Relaxed structures from a DFT study of interstitial Ar at the perfect screw dislocation in Si (Fd-3m)

They can include metastable forms and reference structures, such as a clean host or a free molecule. Learned potentials proposed many of the starting structures, and made any amorphous part.

The defect in the dipole's cell (ArSi576, charge -2), relaxed in r2SCAN:
577
Lattice="20.3435 -18.8596 1.9249 19.8426 18.8596 -1.9245 0 0 15.3992" pbc="T T T"
Si 28.885 9.816 -0.904
Si 13.279 8.969 -0.712
Si 26.643 9.089 -0.705
Si 13.274 6.613 -0.641
Si 15.505 9.756 -0.564
Si 24.413 13.011 -0.562
Si 17.752 5.867 -0.471
Si 24.418 5.929 -0.515
Si 19.969 6.677 -0.452
Si 19.968 9.033 -0.501
Si 22.188 9.842 -0.528
Si 15.512 12.111 -0.539
Si 22.191 12.2 -0.486
Si 17.729 12.92 -0.47
Si 17.721 15.275 -0.353
Si 17.777 3.514 -0.326
Si 19.929 16.095 -0.309
Si 15.73 0.358 -0.027
Si 19.876 18.444 -0.042
Si 13.568 -0.462 0.052
Si 5.614 0.441 0.083
Si 28.56 0.572 0.166
Si 24.626 -3.522 0.376
Si 13.512 -2.82 0.373
Si 5.49 2.785 0.363
Si 26.839 -2.707 0.488
Si 33.851 -0.642 0.534
Si 34.44 3.401 0.451
Si 7.721 3.511 0.609
Si 11.308 -6.022 0.743
Si 11.325 -3.703 0.66
Si 7.711 5.888 0.699
Si 29.148 -6.681 0.801
Si 31.748 0.289 0.791
Si 32.167 2.651 0.832
Si 30.001 6.659 0.94
Si 9.924 9.028 0.95
Si 9.925 6.662 1.035
Si 30.015 9.022 0.974
Si 9.056 -6.684 1.075
Si 31.39 -5.974 1.093
Si 31.412 -3.635 1.105
Si 27.737 6.018 1.21
Si 12.157 9.783 1.167
Si 33.649 -2.874 1.258
Si 12.197 2.676 1.338
Si 27.708 3.703 1.282
Si 14.4 5.844 1.33
Si 25.539 9.854 1.266
Si 25.547 12.216 1.315
Si 14.356 12.988 1.329
Si 6.771 -2.664 1.39
Si 16.624 6.636 1.429
Si 23.311 6.705 1.419
Si 16.623 8.991 1.373
Si 23.313 9.062 1.38
Si 18.842 9.801 1.42
Si 4.553 -3.487 1.504
Si 25.534 2.787 1.541
Si 14.415 3.486 1.482
Si 21.093 5.896 1.48
Si 18.841 12.156 1.454
Si 21.059 12.963 1.458
Si 10.288 -0.553 1.609
Si 35.859 0.326 1.593
Si 18.901 2.724 1.63
Si 21.109 3.54 1.617
Si 21.038 15.317 1.593
Si 25.453 0.425 1.843
Si 23.296 -0.392 1.921
Si 2.217 0.412 1.913
Si 12.406 0.353 1.886
Si 18.978 0.375 1.905
Si 16.774 -0.443 1.955
Si 6.687 -0.338 2.033
Si 19.181 -16.138 2.185
Si 21.384 -15.308 2.206
Si 21.278 -3.556 2.207
Si 16.835 -2.796 2.194
Si 23.487 -2.733 2.247
Si 21.351 -12.955 2.345
Si 19.085 -6.721 2.348
Si 14.624 -3.602 2.303
Si 35.671 2.667 2.257
Si 4.364 3.575 2.29
Si 16.851 -12.258 2.401
Si 23.569 -12.148 2.412
Si 16.862 -9.892 2.446
Si 23.57 -9.79 2.442
Si 19.087 -9.08 2.394
Si 14.635 -5.957 2.438
Si 21.304 -5.91 2.351
Si 14.618 -13.076 2.512
Si 25.801 -6.622 2.496
Si 28.058 -3.467 2.508
Si 10.162 -2.774 2.526
Si 25.792 -8.979 2.567
Si 28.669 0.591 2.613
Si 12.407 -9.099 2.659
Si 12.418 -6.749 2.655
Si 28.039 -5.84 2.661
Si 8.816 2.868 2.654
Si 31.084 3.542 2.806
Si 31.122 5.89 2.834
Si 30.703 -0.427 2.898
Si 8.718 0.561 2.937
Si 28.888 9.83 2.947
Si 30.322 -2.763 2.964
Si 11.055 5.855 3.027
Si 32.501 -6.719 3.07
Si 7.937 -5.865 3.06
Si 28.844 2.864 3.125
Si 13.27 9.011 3.136
Si 7.954 -3.496 3.169
Ar 33.654 0.514 3.23
Si 11.063 3.489 3.174
Si 13.277 6.646 3.211
Si 26.649 6.719 3.198
Si 26.656 9.076 3.173
Si 34.683 -3.477 3.341
Si 24.428 5.926 3.343
Si 19.968 9.026 3.341
Si 15.491 9.809 3.258
Si 22.189 9.833 3.315
Si 15.478 12.179 3.269
Si 24.412 12.998 3.272
Si 17.751 5.854 3.371
Si 19.968 6.669 3.391
Si 22.192 12.19 3.355
Si 17.709 12.95 3.372
Si 36.923 -2.774 3.492
Si 3.403 -2.72 3.482
Si 15.552 2.69 3.462
Si 17.769 3.5 3.517
Si 24.438 3.571 3.47
Si 17.684 15.307 3.493
Si 19.901 16.108 3.539
Si 22.229 2.758 3.563
Si 36.8 -0.427 3.675
Si 26.758 -0.347 3.704
Si 3.256 -0.38 3.825
Si 15.602 0.348 3.829
Si 22.275 0.408 3.84
Si 39.031 0.377 3.809
Si 19.808 18.457 3.801
Si 13.38 -0.469 3.932
Si 20.09 -0.416 3.86
Si 5.419 0.437 3.903
Si 22.498 -16.098 4.11
Si 18.034 -15.357 4.144
Si 17.956 -3.584 4.132
Si 20.166 -2.767 4.105
Si 24.657 -3.491 4.222
Si 13.498 -2.812 4.22
Si 5.475 2.796 4.214
Si 17.997 -13.003 4.299
Si 24.69 -12.93 4.339
Si 20.221 -12.19 4.279
Si 20.221 -9.833 4.319
Si 22.445 -6.665 4.297
Si 17.975 -5.939 4.267
Si 26.885 -2.666 4.321
Si 34.427 3.427 4.324
Si 15.753 -9.099 4.388
Si 22.445 -9.023 4.353
Si 15.758 -6.742 4.35
Si 24.67 -5.851 4.382
Si 13.517 -12.253 4.489
Si 26.913 -12.142 4.503
Si 13.534 -9.897 4.538
Si 26.916 -9.784 4.51
Si 11.266 -3.532 4.473
Si 7.66 3.688 4.494
Si 11.27 -5.906 4.578
Si 7.67 6.008 4.562
Si 29.143 -9.017 4.743
Si 29.145 -6.651 4.658
Si 32.083 2.756 4.758
Si 29.997 6.687 4.807
Si 9.925 9.044 4.795
Si 30.007 9.04 4.83
Si 9.053 -6.667 4.929
Si 9.921 6.682 4.877
Si 31.377 -5.914 4.953
Si 31.385 -3.561 4.986
Si 31.489 0.431 5.009
Si 12.146 9.82 5.023
Si 27.788 5.885 5.082
Si 25.527 9.873 5.109
Si 6.783 -2.7 5.205
Si 12.206 2.644 5.214
Si 27.785 3.505 5.185
Si 14.398 5.833 5.169
Si 16.62 8.999 5.189
Si 23.311 9.061 5.226
Si 25.536 12.225 5.162
Si 14.374 12.939 5.205
Si 4.562 -3.505 5.336
Si 33.574 -2.735 5.332
Si 14.422 3.469 5.331
Si 21.089 5.897 5.325
Si 16.621 6.639 5.259
Si 23.305 6.704 5.266
Si 18.843 9.803 5.256
Si 18.844 12.161 5.282
Si 21.066 12.968 5.294
Si 25.557 2.787 5.404
Si 21.049 15.325 5.42
Si 8.702 0.533 5.454
Si 18.897 2.721 5.472
Si 21.105 3.543 5.461
Si 6.587 -0.374 5.731
Si 18.959 0.372 5.729
Si 25.694 0.445 5.662
Si 35.698 0.356 5.729
Si 16.771 -0.448 5.756
Si 23.467 -0.38 5.758
Si 2.182 0.413 5.792
Si 12.304 0.32 5.878
Si 19.153 -16.135 6.036
Si 16.83 -2.797 6.032
Si 33.479 -0.425 6.007
Si 21.369 -15.321 6.054
Si 14.621 -3.605 6.146
Si 21.3 -3.54 6.059
Si 23.521 -2.723 6.1
Si 4.355 3.573 6.143
Si 21.349 -12.964 6.19
Si 19.092 -9.07 6.245
Si 19.095 -6.71 6.2
Si 21.317 -5.897 6.201
Si 35.642 2.694 6.154
Si 16.854 -12.249 6.253
Si 23.571 -12.154 6.26
Si 16.867 -9.883 6.297
Si 23.571 -9.796 6.29
Si 25.8 -6.634 6.347
Si 14.636 -5.959 6.278
Si 14.618 -13.058 6.374
Si 25.8 -9.002 6.414
Si 28.026 -3.449 6.383
Si 8.822 2.755 6.361
Si 12.403 -9.092 6.483
Si 12.411 -6.735 6.457
Si 28.027 -5.828 6.522
Si 10.171 -2.885 6.516
Si 31.05 3.622 6.716
Si 31.108 5.954 6.715
Si 10.273 -0.577 6.786
Si 28.883 9.827 6.805
Si 32.485 -6.67 6.94
Si 7.922 -5.865 6.917
Si 30.272 -2.758 6.872
Si 11.038 5.849 6.864
Si 7.925 -3.5 7.044
Si 30.486 -0.415 7.011
Si 11.029 3.481 6.993
Si 13.271 6.622 7.045
Si 26.638 6.731 6.998
Si 13.273 8.982 6.964
Si 26.648 9.08 6.994
Si 15.505 9.754 7.1
Si 15.515 12.104 7.108
Si 24.418 13.01 7.124
Si 34.702 -3.561 7.246
Si 28.856 2.808 7.182
Si 17.755 5.863 7.208
Si 24.424 5.927 7.186
Si 19.971 6.676 7.235
Si 19.971 9.031 7.182
Si 22.192 9.841 7.159
Si 22.196 12.198 7.197
Si 17.729 12.923 7.214
Si 3.424 -2.721 7.313
Si 15.569 2.695 7.314
Si 24.431 3.573 7.32
Si 17.723 15.279 7.331
Si 36.919 -2.778 7.368
Si 22.222 2.76 7.405
Si 17.778 3.512 7.36
Si 19.933 16.097 7.377
Si 36.827 -0.43 7.621
Si 22.285 0.407 7.632
Si 19.87 18.449 7.609
Si 13.567 -0.464 7.748
Si 3.379 -0.377 7.657
Si 20.078 -0.412 7.68
Si 26.673 -0.357 7.719
Si 15.727 0.355 7.666
Si 39.034 0.381 7.681
Si 5.605 0.44 7.77
Si 20.162 -2.762 7.947
Si 22.485 -16.095 7.966
Si 18.018 -15.354 7.998
Si 17.95 -3.574 7.976
Si 32.462 0.333 8.031
Si 18.002 -13 8.147
Si 20.223 -12.19 8.123
Si 22.443 -6.668 8.148
Si 17.973 -5.929 8.115
Si 24.651 -3.502 8.087
Si 13.512 -2.821 8.07
Si 28.75 0.604 8.138
Si 5.486 2.783 8.058
Si 24.688 -12.931 8.196
Si 20.223 -9.834 8.166
Si 15.755 -9.088 8.238
Si 22.445 -9.025 8.2
Si 15.754 -6.732 8.2
Si 24.665 -5.86 8.234
Si 26.871 -2.682 8.228
Si 34.517 3.485 8.157
Si 7.717 3.509 8.306
Si 13.517 -12.22 8.351
Si 26.904 -12.126 8.398
Si 13.526 -9.859 8.388
Si 26.912 -9.773 8.386
Si 11.309 -6.022 8.443
Si 11.325 -3.703 8.358
Si 32.298 2.695 8.417
Si 7.707 5.884 8.395
Si 29.149 -6.65 8.512
Si 29.146 -9.018 8.596
Si 9.922 9.016 8.643
Si 9.922 6.653 8.73
Si 29.99 6.719 8.684
Si 30.011 9.066 8.702
Si 9.055 -6.677 8.778
Si 31.362 -5.863 8.841
Si 31.357 -3.477 8.925
Si 27.735 6.039 8.931
Si 12.156 9.765 8.853
Si 12.197 2.673 9.032
Si 27.704 3.724 9.027
Si 14.401 5.839 9.012
Si 16.633 8.97 9.038
Si 25.535 9.859 8.958
Si 25.544 12.221 9.009
Si 14.411 12.841 9.029
Si 6.779 -2.668 9.079
Si 16.629 6.622 9.107
Si 23.305 6.711 9.113
Si 23.309 9.067 9.075
Si 18.849 9.789 9.104
Si 18.857 12.141 9.128
Si 21.071 12.956 9.142
Si 4.56 -3.488 9.187
Si 33.606 -2.791 9.214
Si 14.416 3.482 9.171
Si 21.087 5.901 9.173
Si 10.294 -0.555 9.306
Si 18.894 2.73 9.323
Si 25.533 2.804 9.263
Si 21.103 3.545 9.309
Si 21.059 15.31 9.27
Si 25.492 0.442 9.55
Si 16.769 -0.441 9.647
Si 23.326 -0.383 9.618
Si 2.213 0.415 9.579
Si 12.409 0.351 9.583
Si 18.969 0.379 9.591
Si 35.759 0.362 9.625
Si 6.698 -0.341 9.711
Si 19.146 -16.13 9.89
Si 21.36 -15.313 9.906
Si 21.28 -3.546 9.907
Si 16.835 -2.793 9.889
Si 23.489 -2.725 9.948
Si 33.584 -0.487 9.864
Si 21.342 -12.958 10.041
Si 19.093 -6.708 10.047
Si 21.311 -5.899 10.05
Si 14.625 -3.599 10.001
Si 35.658 2.701 10.017
Si 4.359 3.57 9.985
Si 16.883 -12.224 10.102
Si 23.562 -12.152 10.11
Si 16.879 -9.867 10.146
Si 23.566 -9.794 10.141
Si 19.1 -9.063 10.093
Si 14.638 -5.952 10.137
Si 14.659 -13.017 10.219
Si 25.794 -6.626 10.203
Si 10.162 -2.774 10.226
Si 25.787 -8.983 10.269
Si 28.048 -3.481 10.265
Si 8.816 2.864 10.35
Si 12.412 -9.087 10.365
Si 12.421 -6.74 10.357
Si 28.031 -5.853 10.382
Si 31.152 3.478 10.452
Si 31.149 5.85 10.513
Si 8.722 0.558 10.627
Si 28.78 0.606 10.62
Si 11.055 5.844 10.722
Si 28.882 9.848 10.668
Si 32.51 -6.742 10.756
Si 7.935 -5.862 10.764
Si 13.282 8.974 10.818
Si 7.952 -3.493 10.869
Si 30.258 -2.738 10.895
Si 28.874 2.911 10.865
Si 11.064 3.48 10.871
Si 13.281 6.62 10.9
Si 26.627 6.752 10.897
Si 26.644 9.101 10.874
Si 15.522 9.721 10.949
Si 34.779 -3.686 11.044
Si 24.412 5.942 11.044
Si 19.965 9.026 11.039
Si 22.185 9.836 11.013
Si 15.545 12.056 10.95
Si 24.41 13 10.97
Si 17.745 5.861 11.069
Si 19.964 6.671 11.088
Si 22.189 12.192 11.054
Si 17.747 12.902 11.06
Si 36.967 -2.81 11.198
Si 3.42 -2.723 11.166
Si 15.549 2.693 11.159
Si 17.764 3.506 11.213
Si 24.412 3.587 11.171
Si 17.752 15.254 11.171
Si 19.954 16.089 11.228
Si 22.208 2.767 11.26
Si 36.989 -0.45 11.417
Si 26.739 -0.337 11.436
Si 3.28 -0.382 11.485
Si 20.068 -0.412 11.544
Si 15.602 0.351 11.526
Si 22.246 0.415 11.512
Si 39.167 0.378 11.511
Si 19.947 18.442 11.477
Si 13.38 -0.467 11.631
Si 5.436 0.434 11.579
Si 22.491 -16.099 11.802
Si 17.95 -3.581 11.83
Si 20.157 -2.763 11.801
Si 18.032 -15.352 11.863
Si 24.632 -3.492 11.931
Si 13.498 -2.81 11.92
Si 30.381 -0.532 11.915
Si 32.555 0.297 11.916
Si 5.478 2.791 11.906
Si 18.008 -12.996 12.005
Si 24.684 -12.936 12.036
Si 20.227 -12.188 11.982
Si 20.222 -9.831 12.019
Si 22.44 -6.666 11.998
Si 17.976 -5.935 11.966
Si 26.85 -2.668 12.043
Si 34.514 3.473 12.016
Si 15.759 -9.094 12.09
Si 22.444 -9.024 12.053
Si 15.758 -6.738 12.051
Si 24.661 -5.854 12.086
Si 13.534 -12.243 12.195
Si 26.907 -12.155 12.2
Si 13.538 -9.89 12.242
Si 26.909 -9.8 12.209
Si 11.266 -3.528 12.175
Si 7.661 3.68 12.19
Si 11.269 -5.902 12.281
Si 32.305 2.649 12.293
Si 7.667 5.998 12.261
Si 29.139 -9.05 12.442
Si 29.148 -6.693 12.362
Si 30.008 6.644 12.49
Si 9.925 9.014 12.495
Si 30.016 9.012 12.527
Si 9.049 -6.653 12.642
Si 9.918 6.659 12.577
Si 31.401 -6.023 12.67
Si 31.438 -3.7 12.731
Si 12.164 9.737 12.719
Si 27.768 5.927 12.773
Si 25.517 9.886 12.814
Si 6.783 -2.699 12.907
Si 12.206 2.644 12.916
Si 27.75 3.569 12.861
Si 14.399 5.831 12.874
Si 16.625 8.987 12.917
Si 23.302 9.069 12.931
Si 25.527 12.236 12.869
Si 14.439 12.768 12.872
Si 4.562 -3.504 13.035
Si 33.694 -2.982 12.973
Si 14.423 3.468 13.034
Si 21.079 5.904 13.028
Si 16.624 6.63 12.975
Si 23.294 6.713 12.97
Si 18.848 9.793 12.965
Si 18.852 12.149 12.997
Si 21.071 12.963 13.004
Si 25.534 2.794 13.091
Si 21.06 15.319 13.135
Si 8.7 0.53 13.15
Si 18.885 2.729 13.174
Si 21.091 3.549 13.162
Si 25.587 0.443 13.328
Si 6.58 -0.374 13.429
Si 23.389 -0.382 13.436
Si 35.946 0.322 13.374
Si 18.952 0.377 13.425
Si 16.766 -0.444 13.456
Si 2.278 0.414 13.476
Si 33.884 -0.724 13.556
Si 12.305 0.321 13.579
Si 19.169 -16.138 13.743
Si 16.827 -2.794 13.733
Si 21.379 -15.321 13.757
Si 14.619 -3.605 13.847
Si 21.279 -3.543 13.758
Si 23.489 -2.723 13.799
Si 4.369 3.573 13.841
Si 21.352 -12.966 13.893
Si 19.098 -9.064 13.946
Si 19.092 -6.708 13.901
Si 21.31 -5.899 13.901
Si 35.654 2.643 13.855
Si 16.88 -12.228 13.957
Si 23.571 -12.161 13.962
Si 16.877 -9.87 14
Si 23.564 -9.806 13.991
Si 25.784 -6.662 14.045
Si 14.634 -5.96 13.979
Si 14.657 -13.028 14.079
Si 25.791 -9.022 14.113
Si 28.003 -3.514 14.062
Si 8.822 2.752 14.061
Si 12.403 -9.095 14.184
Si 12.409 -6.737 14.159
Si 28.009 -5.878 14.216
Si 10.169 -2.882 14.219
Si 31.099 3.43 14.326
Si 30.268 -0.556 14.437
Si 31.123 5.816 14.361
Si 10.272 -0.575 14.487
Si 32.529 -6.784 14.625
Si 7.916 -5.854 14.626
Si 30.252 -2.887 14.563
Si 11.038 5.846 14.57
Si 11.029 3.479 14.697
Si 26.628 6.746 14.698
Si 7.92 -3.491 14.753
Si 28.831 2.798 14.785
Si 34.818 -3.785 14.87
Si 36.987 -2.845 15.028
Si 3.431 -2.724 15.022
Si 15.568 2.699 15.022
Si 24.419 3.574 15.013
Si 22.211 2.762 15.102
Si 37.108 -0.486 15.203
Si 22.258 0.408 15.333
Si 39.228 0.381 15.348
Si 3.394 -0.381 15.38
Si 20.06 -0.415 15.381
Si 26.503 -0.405 15.351
Si 22.506 -16.097 15.662
Si 18.024 -15.372 15.711
Si 17.943 -3.579 15.679
Si 20.152 -2.765 15.651
Si 20.222 -12.198 15.829
Si 22.432 -6.68 15.847
Si 17.966 -5.936 15.817
Si 18.002 -13.014 15.854
Si 24.692 -12.933 15.897
Si 20.218 -9.843 15.868
Si 15.747 -9.099 15.94
Si 22.439 -9.035 15.901
Si 15.747 -6.741 15.902
Si 24.653 -5.876 15.929
Si 13.506 -12.248 16.041
Si 26.906 -12.134 16.099
Si 13.516 -9.88 16.088
Si 26.909 -9.785 16.085
Si 29.144 -9.041 16.293
